First-principles data

| Crystal | Method | Remark | Result |
|---|---|---|---|
| melt-quenched amorphous Hf-La-Al-O-N (cation ratio Hf:La:Al = 50:34:16, N/(N+O) = 0.21) | r²SCAN | a learned potential made the glass | ε(0) 21.529 |
| amorphous Ge47Se31Te22 | r²SCAN | a learned potential made the glass | ε(0) 25.994 |
| melt-quenched amorphous Al0.68B0.17Ca0.15Ox | r²SCAN | a learned potential made the glass | ε(0) 8.139 |
| melt-quenched amorphous Si0.46Sr0.38Al0.16Ox | r²SCAN | a learned potential made the glass | ε(0) 8.589 |
| melt-quenched amorphous Si–Te–S (46 at.% Si, 31 at.% Te and 23 at.% S) | r²SCAN | a learned potential made the glass | ε(0) 9.726 |
| melt-quenched amorphous Hf0.52Si0.32Sr0.16Ox | r²SCAN | a learned potential made the glass | ε(0) 10.851 |
| amorphous Zr49Sc32Hf19 oxynitride with 9% N | r²SCAN | a learned potential made the glass | ε(0) 23.920 |
| melt-quenched amorphous zinc indium tin oxide (Zn0.48In0.38Sn0.14O1.33) | r²SCAN | a learned potential made the glass | ε(0) 14.330 |
| amorphous Ta57Mg33Al10 oxide | r²SCAN | a learned potential made the glass | ε(0) 15.050 |
| amorphous Al74Ti26 oxide | r²SCAN | a learned potential made the glass | ε(0) 12.344 |
| melt-quenched amorphous Si0.75Al0.25Ox | r²SCAN | a learned potential made the glass | ε(0) 4.448 |
| amorphous Si76Al18La6 oxynitride with 38% N | r²SCAN | a learned potential made the glass | ε(0) 7.193 |
| melt-quenched amorphous Al-Y-Si-O-N (cation ratio Al:Y:Si = 57:23:20, N/(N+O) = 0.1) | r²SCAN | a learned potential made the glass | ε(0) 9.914 |
| melt-quenched amorphous Al0.54P0.23Si0.23Ox | r²SCAN | a learned potential made the glass | ε(0) 5.229 |
| melt-quenched amorphous As–Sb–Se (14 at.% As, 25 at.% Sb and 61 at.% Se) | r²SCAN+rVV10 | a learned potential made the glass | static permittivity ε_s 21.0 |
| melt-quenched amorphous Ge–Te–Se–S (18 at.% Ge, 22 at.% Te, 49 at.% Se and 11 at.% S) | r²SCAN | a learned potential made the glass | ε(0) 11.692 |
| melt-quenched amorphous In0.4Al0.26Sn0.21Zn0.13Ox | r²SCAN | a learned potential made the glass | ε(0) 13.883 |
| melt-quenched amorphous Al-B-Si-O-N (cation ratio Al:B:Si = 49:39:12, N/(N+O) = 0.35) | r²SCAN | a learned potential made the glass | ε(0) 7.682 |
| amorphous Si63Sr20Mg17 oxide | r²SCAN | a learned potential made the glass | ε(0) 6.718 |
| amorphous In78Ga16Zn6 oxide | r²SCAN | a learned potential made the glass | ε(0) 15.701 |
| melt-quenched amorphous Zr0.55Ta0.31Nb0.07Ti0.07Ox | r²SCAN | a learned potential made the glass | ε(0) 21.246 |
| amorphous Al39Hf32Zr29 oxide | r²SCAN | a learned potential made the glass | ε(0) 16.254 |
| melt-quenched amorphous SiBOx (Si:B = 95:5) | r²SCAN | a learned potential made the glass | ε(0) 3.731 |
| melt-quenched amorphous Ge–Sb–Te–Se (29 at.% Ge, 19 at.% Sb, 23 at.% Te and 29 at.% Se) | r²SCAN | a learned potential made the glass | ε(0) 27.800 |